First-principles data

SevenNet-l3i5+D3(BJ) (machine-learned potential) run on Cs3InF6 in I4/mmm (remark: without LO-TO splitting) finished: highest optical phonon frequency at Γ = 476 cm⁻¹
PET-MAD-S 1.6 (machine-learned potential) run on monoclinic Cu4Y4Se3STe4 in Pm, no. 6 (remark: without LO-TO splitting) finished: highest optical phonon frequency at Γ = 269 cm⁻¹
SevenNet-l3i5 (machine-learned potential) run on Mn6NO in R-3 (remark: not the ground state; without LO-TO splitting) finished: highest optical phonon frequency at Γ = 966 cm⁻¹
GFN1-xTB (tight binding) run on monoclinic PbGeSi4N8 in Pm, no. 6 (remark: without LO-TO splitting) finished: highest optical phonon frequency at Γ = 956 cm⁻¹
PET-OMat-S+D3(BJ) (machine-learned potential) run on rhombohedral Zn7S2Se2Te3 in R3m, no. 160 (remark: without LO-TO splitting) finished: highest optical phonon frequency at Γ = 313 cm⁻¹
PET-MAD-S 1.6 (machine-learned potential) run on orthorhombic Al3Ru4Ta in Cmmm, no. 65 (remark: without LO-TO splitting) finished: highest optical phonon frequency at Γ = 355 cm⁻¹
CHGNet 0.3.0 (machine-learned potential) run on cubic Ni3ZnO4 in Pm-3n, no. 223 (remark: without LO-TO splitting) finished: highest optical phonon frequency at Γ = 422 cm⁻¹
MACE-MPA-0+D3(BJ) (machine-learned potential) run on monoclinic VCrCa2O6 in C2/m, no. 12 (remark: without LO-TO splitting) finished: highest optical phonon frequency at Γ = 810 cm⁻¹
PET-OMAD-S (machine-learned potential) run on Ti2NbVO8F2 in Cm (remark: without LO-TO splitting) finished: highest optical phonon frequency at Γ = 989 cm⁻¹
SevenNet-0 (machine-learned potential) run on orthorhombic Cr2U in Imma, no. 74 (remark: without LO-TO splitting) finished: highest optical phonon frequency at Γ = 367 cm⁻¹
PET-OMat-S (machine-learned potential) run on tetragonal GaIr4Sc5 in P4/mmm, no. 123 (remark: without LO-TO splitting) finished: highest optical phonon frequency at Γ = 325 cm⁻¹
MACE-MPA-0 (machine-learned potential) run on hexagonal SnSiNi6Ge4 in P6/mmm, no. 191 (remark: without LO-TO splitting) finished: highest optical phonon frequency at Γ = 319 cm⁻¹
DFT-LDA run on tetragonal TaLaN2O in P4mm, no. 99 (remark: without LO-TO splitting) finished: highest optical phonon frequency at Γ = 685 cm⁻¹
r²SCAN run on Fe3CoPt2 in C2/m (remark: without LO-TO splitting) finished: highest optical phonon frequency at Γ = 253 cm⁻¹
MEAM (force field) run on tetragonal Co8Cr in I4/mmm, no. 139 (remark: without LO-TO splitting) finished: highest optical phonon frequency at Γ = 240 cm⁻¹
EAM (force field) run on rhombohedral Ti2Al3Ta2 in R-3m, no. 166 (remark: without LO-TO splitting) finished: highest optical phonon frequency at Γ = 256 cm⁻¹
SevenNet-0 (machine-learned potential) run on tetragonal Pd2Ni2Fe7Cu3 in P4mm, no. 99 (remark: without LO-TO splitting) finished: highest optical phonon frequency at Γ = 305 cm⁻¹
SevenNet-0 (machine-learned potential) run on rhombohedral ZrTaCN in R-3m, no. 166 (remark: without LO-TO splitting) finished: highest optical phonon frequency at Γ = 534 cm⁻¹
GGA-PBEsol run on Ca2Pd2Ag in C2/c (remark: without LO-TO splitting) finished: highest optical phonon frequency at Γ = 209 cm⁻¹
PET-OMAD-S+D3(BJ) (machine-learned potential) run on rhombohedral SiBiSe3 in R-3, no. 148 (remark: without LO-TO splitting) finished: highest optical phonon frequency at Γ = 533 cm⁻¹
optB88-vdW run on triclinic Sr2Te3 in P-1, no. 2 (remark: without LO-TO splitting) finished: highest optical phonon frequency at Γ = 134 cm⁻¹
MACE-MPA-0 (machine-learned potential) run on hexagonal Co6MoW in P-6m2, no. 187 (remark: without LO-TO splitting) finished: highest optical phonon frequency at Γ = 251 cm⁻¹
rVV10 run on orthorhombic CTe2 in Pbcn, no. 60, 1 GPa (remark: without LO-TO splitting) finished: highest optical phonon frequency at Γ = 1056 cm⁻¹
GGA-PBEsol run on NaBaAgGeS4 in I-4 (remark: without LO-TO splitting) finished: highest optical phonon frequency at Γ = 377 cm⁻¹
rVV10 run on monoclinic InSeS in C2/m, no. 12 (remark: without LO-TO splitting) finished: highest optical phonon frequency at Γ = 291 cm⁻¹
GGA-PBEsol run on La4Sc2O in I4/mmm (remark: without LO-TO splitting) finished: highest optical phonon frequency at Γ = 362 cm⁻¹
PET-OMat-S (machine-learned potential) run on AlAs2GaN4 in I-4 (remark: without LO-TO splitting) finished: highest optical phonon frequency at Γ = 619 cm⁻¹
MACE-MPA-0 (machine-learned potential) run on monoclinic VTiK4F10 in C2/m, no. 12 (remark: without LO-TO splitting) finished: highest optical phonon frequency at Γ = 469 cm⁻¹
PET-OMat-S (machine-learned potential) run on tetragonal Ni2TaZrSi4 in P4mm, no. 99 (remark: without LO-TO splitting) finished: highest optical phonon frequency at Γ = 380 cm⁻¹
PET-OMat-S (machine-learned potential) run on tetragonal LuLaP2 in P4/mmm, no. 123 (remark: without LO-TO splitting) finished: highest optical phonon frequency at Γ = 287 cm⁻¹
GGA-PBEsol run on trigonal Ac2SeTeBr2 in P-3m1, no. 164 (remark: without LO-TO splitting) finished: highest optical phonon frequency at Γ = 185 cm⁻¹
PET-OMAD-S (machine-learned potential) run on orthorhombic Ga2AlZnBa in Imm2, no. 44 (remark: without LO-TO splitting) finished: highest optical phonon frequency at Γ = 224 cm⁻¹